DFT results

Y₄C₂Se (R3̄m) / rev-vdW-DF2 / ΔHf -0.87 eV/atom
Zr₂CSe MAX phase (P6₃/mmc) / r2SCAN+rVV10 / ΔHf -1.42 eV/atom